Calculated properties

| Crystal | Symmetry | Case | Method | Remark | Result |
|---|---|---|---|---|---|
| Ga₄Al₂AsSb₅ | P3m1 | tin on the antimony site (SnSb) (site 3 of 5), 1 in 20 | HSE06 | doubtful | total magnetization of the cell 0.000 μ_B; largest single-site spin moment (m_max) 0.000 μ_B |
| IrPTe | P2₁3 | (001) face, 9.0 Å film | HISS | - | electron affinity 4.47 eV |